Crystal, System, Functional, Remark, Segregation energy from a substitutional site in bulk Ir (negative if bound) (most stable site) [eV]
tin at the Σ5 (001) twist grain boundary in face-centered cubic iridium, one segregated atom for every 0.74 nm² of boundary, RPBE, the same calculation in r2SCAN missed its lab check, -0.86
W at the Ir(111)/TaN(0001) coincidence interface with N-terminated WC-type TaN, "Γ = 1/1.02 atoms/nm², 16:13 interface supercell, twisted by 13.9°, TaN lattice strained 2.7% and 2.7%", r2SCAN, "not checked against measurements; an idealized interface, with no sites tried inside the TaN", -0.32